Within HSE06+D3, Cs2MgSn3Se8 (space group P212121, orthorhombic) is found to have a calculated band gap of 2.1 eV. Experimentally, it has a band gap of 1.92 eV (orthorhombic).
antifluorite Rb2S was studied in B3LYP, where its calculated band gap equals 3.1 eV.